DFT results

amorphous form of InGaZnO₄, In atom (neighbours O at 2.12, 2.14, 2.20 and 2.25 Å; H at 1.87 Å; nearest metal Zn at 2.98 Å; 1.87 Å from the defect) at an O vacancy holding one H (charge +1; as H on metal; the missing O was bonded to 2 In and 2 Zn; nearest metals In at 2.0 Å, Zn at 2.2 Å, Zn at 2.2 Å, In at 2.6 Å and Zn at 3.2 Å) by LAK on r2SCAN geometries (remark: such values missed their lab check, which had only other elements; a learned potential made the glass) -> ¹¹⁵In quadrupole coupling C_Q (eQV_zz/h) 278 MHz, electric-field-gradient (EFG) asymmetry η 0.37
gas-phase dissociative ionization e⁻ + AlH2(nPr) → AlH2⁺ + nPr + 2 e⁻ by CCSD(T)//ωB97X-D3(BJ) (remark: not checked against measurements) -> thermodynamic energy threshold E_thr at 0 K 10.39 eV
Cu2O(100) with 5.6 bridging OH per nm² (a model of copper's native oxide), reaction MoOF4 → MoOF3* + F*, 1.43 nm² cell by optB88-vdW//r2SCAN+rVV10 (remark: r2SCAN+rVV10 missed its lab check on barriers; a lower path may exist) -> energy of the transition state with respect to the separated reactants -0.40 eV
the aqueous equilibrium [Ge(OH)4] + C2H4O3 ⇌ [Ge(C2H2O3)(OH)2(H2O)] + H2O, ligand, in any protonation state: glycolate by ωB97M-V/C-PCM//B3LYP-D4 with no outer waters (remark: not checked against measurements, and ωB97M-V/SMD's mean absolute error on binding constants is 8.1 log units) -> base-10 logarithm of the equilibrium constant at 25 °C -1.5
c-Si, iron interstitial defect, charge 0, spin 1, about Td symmetry, nucleus: Si with 4 Si at 2.35 to 2.38 Å and 1 Fe at 2.74 Å, 2.74 Å from the atom with the most spin, mean of 6 alike by PBEsol on HSE06 geometries (remark: the isotropic part lacks core polarization) -> ²⁹Si isotropic hyperfine coupling constant -6.29 MHz, axial component b of the ²⁹Si hyperfine tensor (A∥ = a + 2b) 0.73 MHz
Ga₃Ni₅ (space group Cmmm), r2SCAN structure, axes c < a < b by PBEsol -> ballistic conductance per unit area across the (111) plane 0.586 ×10¹⁵ S/m²
InMe2Cl adsorbed on bare Cu(111), coverage 1.14 per nm², reacted: split into InCH3 (on Cu), CH3 (on Cu) and Cl (on Cu), 1 In-C and 1 In-Cl bonds opened by r2SCAN+rVV10 (remark: this method missed its lab check; counts from the monomer, though the vapour can be largely dimers) -> energy of reactive adsorption from the gas phase, negative for exothermic adsorption -2.23 eV
wurtzite GaN (space group P63mc), interstitial H next to interstitial N, charge 0, C1 symmetry, local vibrational mode: the 5th highest of 8 by r2SCAN -> harmonic frequency ω 824 1/cm, ω_harm (defect H → D) 801 1/cm, harmonic vibrational frequency with the defect's ¹⁴N replaced by ¹⁵N 802 1/cm
an isolated pair of neutral Co and La atoms, lowest electronic state found, classical scattering by the repulsive part of the potential, by centre-of-mass energy by scalar-relativistic CCSD(T) (remark: not checked against measurements; less sure, as one determinant describes the pair poorly) -> elastic momentum-transfer cross section Qm at 100 eV 4.00 Å², elastic momentum-transfer cross section Qm at 300 eV 2.66 Å², elastic momentum-transfer cross section Qm at 1000 eV 1.54 Å², elastic momentum-transfer cross section Qm at 3000 eV 0.818 Å²
wurtzite AlN with In on 8.33% of the cation sites and Y on 8.33% of the cation sites, stress-free, one quasi-random Al40In4Y4N48 cell by LDA (remark: not checked against measurements) -> unit-cell edge length a 3.178 Å, lattice parameter c 5.057 Å
the reaction EtCpH* → (EtCp)* + H* on Mo(110), EtCpH: 1-ethylcyclopentadiene by RPBE//rev-vdW-DF2 (remark: not checked against measurements) -> ΔE_rxn (species adsorbed separately) -0.82 eV
gaseous HfCl2(NH2)2, name: diamidodichlorohafnium by r2SCAN-D4//ωB97X-D3(BJ) (remark: not checked against measurements) -> vertical IP 9.43 eV, adiabatic ionization energy 8.82 eV, adiabatic electron affinity (EA_a) 0.20 eV, negative-ion vertical detachment energy 1.78 eV
amorphous HfO₂ with 6.7 OH per 100 Å² of surface, HfI4 adsorbed on a full inhibitor layer of aniline (bound by aniline + OH* → C6H6N* + H2O; 4.2 per nm²), 1.19 nm² cell by HSE06-D3(BJ)//r2SCAN+rVV10 (remark: not checked against measurements; one patch of a glass that a learned potential made) -> ΔE_ads for the molecularly adsorbed state (negative = stable) -0.84 eV
the gas-phase reaction InF3(OMe2) → InF3 + Me2O by a collision-limit estimate on PBE0-D3(BJ) (remark: not checked against measurements) -> log10 of the upper-bound first-order rate constant (s⁻¹) in the high-pressure limit at 200 °C 5.4, log10 of the upper-bound first-order rate constant (s⁻¹) in the high-pressure limit at 300 °C 7.4, log10 of the upper-bound first-order rate constant (s⁻¹) in the high-pressure limit at 400 °C 8.9
amorphous gallium zinc oxide with an atomic Ga:Zn ratio of 2:1, O atom (bonded to 3 Ga at 1.83 to 1.93 Å), defect-free, quenched sample 2 by HSE06 on r2SCAN geometries (remark: such values missed their lab check; a learned potential made the glass) -> C_Q(¹⁷O) 3.76 MHz
(213̄0) 180° domain wall in wurtzite BN, an IDB* with a kink every 2½ cells, whose step moves those kinks by HSE06 on r2SCAN+rVV10 geometries (remark: not checked against measurements; small changes of the gap are unreliable) -> calculated band gap (of a single domain, on the supercell's k-mesh) 6.57 eV, calculated band gap (with the walls, on the supercell's k-mesh) 6.61 eV, upward shift of the valence band top from its single-domain position -0.01 eV, conduction band edge relative to a single domain's 0.03 eV
(0001) facet of LaF₃, reaction La* + 3 F* + 3 HCl(g) → La vacancy + LaCl3(g) + 3 HF(g) at a top La atom (originally bonded to 9 F), 1.33 nm² cell by HSE06-D3(BJ)//r2SCAN+rVV10 (remark: r2SCAN+rVV10 missed its lab check on which materials etch) -> total reaction energy per atom removed 5.82 eV
pristine (100) surface of TiN, reaction InMe3 → InMe2* + Me* (InMe3 = trimethylindium), 1.16 nm² cell, gas at 10 Pa by transition-state theory on optB88-vdW//r2SCAN+rVV10 (remark: r2SCAN+rVV10 missed its lab check on sticking probabilities; a structure isn't fully relaxed) -> Arrhenius activation energy of the reaction from the adsorbed state at 250 °C 0.58 eV, log10 of the surface reaction rate constant relative to the adsorbed state, k in s⁻¹, T = 250 °C 7.4, log10 kr (reverse reaction, kr in s⁻¹) at 250 °C 9.4, log10 of the forward turnover frequency in s⁻¹ at 250 °C, neglecting the reverse reaction 4.2
TaN (space group P6̄m2), silicon diffusing by the vacancy mechanism, on N's site, paired with a vacancy of N by RPBE on r2SCAN geometries (remark: the same calculation in r2SCAN missed its lab check; may not be converged with the cell's size) -> extrinsic diffusion activation energy (fixed vacancy concentration) 3.64 eV
bare Rh(111), surface Rh atom (bonded to H and 9 Rh, and to C and Co of the adsorbate; 0.1 Å above the adsorbate-free surface's top heavy atom) beside reacted dicobalt hexacarbonyl tert-butylacetylene (split into C10H10Co2O4 (on Rh) and 2 × CO (on Rh)), coverage 1.01 per nm² by PBEsol ΔSCF on r2SCAN+rVV10 geometries (remark: its lab check passed, but had no case like this; other products may be lower) -> Rh 3d5/2 BE (vs. EF, one-point calibration to experiment) 307.05 eV, XPS chemical shift of Rh 3d5/2 from the substrate component -0.17 eV
the gas-phase reaction SiH3N(C(CH3)(NCH3))(CH3) → HMe-amd + SiH2, HMe-amd: N,N'-dimethylacetamidine by RPBE//PBE0-D3(BJ) (remark: the same calculation in ωB97M-V missed its lab check on main-group barriers; the saddle lies below the separated products) -> ΔH‡ at 298 K for one step 115.8 kJ/mol
Hf-doped SnO₂ (P42/mnm, 4.17% of Sn sites substituted, 1.1×10²¹ cm⁻³), periodic array of neutral dopants, at the undoped r2SCAN lattice, no spin-orbit coupling by HSE06 on r2SCAN geometries (remark: not checked against measurements) -> doping-induced valence band edge shift (aligned at the host cores) 0.006 eV, spectral weight retained by the valence band edge 100 %, projection of the VBM state onto Hf 0.0 %, dopant-induced CB edge shift (host-core reference) 0.162 eV, unfolded spectral weight of the conduction band minimum 96 %, hafnium character of the conduction band edge 0.8 %
pristine Ru(0001), reaction Ru(EtCp)2 → C14H17Ru* + H* (by C-H scission; Ru(EtCp)2 = bis(ethylcyclopentadienyl)ruthenium) at a full inhibitor layer of 1-hexyne (bound by BuCCH → C6H9* + ½ H2; 6.3 per nm²), 1.57 nm² cell, gas at 10 Pa by transition-state theory on rev-vdW-DF2//r2SCAN+rVV10 (remark: not checked against measurements; a surface atom is drawn up, over an unknown barrier; from a constrained structure, not a true saddle; the final products' energy is unknown; with estimated vibrations) -> log10(net TOF / s⁻¹) at 150 °C, without competing reactions -59.7, log10(net TOF / s⁻¹) at 250 °C, without competing reactions -48.6, log10(net TOF / s⁻¹) at 350 °C, without competing reactions -41.0
hydroxylated m-ZrO₂(1̄11), bridging OH coverage 4.5 nm⁻², bis(cyclopentadienyl)dihydridomolybdenum adsorbed, 1.33 nm² cell by HSE06-D3(BJ)//r2SCAN+rVV10 (remark: not checked against measurements; includes a rearrangement of the surface) -> ΔE_ads for the molecularly adsorbed state (negative = stable) -1.21 eV